Computed values

PBE+U predicts that Tl2CuVO4 in P21 has a cell volume per atom of 19.8 Å^3/atom.
DFT (LDA) predicts that B2 YMg in Pm-3m has an elastic modulus C44 of 44.92 GPa, a Poisson's ratio (Voigt–Reuss–Hill average) of 0.274, an aggregate compressional wave velocity VP of 4.653 km s⁻¹, a transverse elastic wave velocity in the polycrystal of 2.597 km s⁻¹ and an elastic Debye temperature θD of 292.6 K. Measurements on YMg (Pm-3m) find a C44 of 39 GPa.
MACE-MPA-0 (machine-learned potential) predicts that Li3GaAs2Mo2O14 in P-1 has a G_VRH of 36.33 GPa, a Young's modulus E in the Hill approximation of 93.17 GPa, a Poisson's ratio (Voigt–Reuss–Hill average) of 0.282, an aggregate compressional wave velocity VP of 5.380 km s⁻¹, a transverse elastic wave velocity in the polycrystal of 2.963 km s⁻¹ and an elastic Debye temperature θD of 429.8 K.
DFT-PBEsol predicts that TaVO5 in Cmcm has a density of 4.638 g/cc, a ⟨dNN⟩ of 1.811 angstrom, a unit cell dimension a of 7.010 angstrom, a cell parameter along the b axis of 8.979 angstrom, a cell parameter along the c axis of 7.096 angstrom and a mean V-site bond distance (CN = 5) of 1.779 angstrom.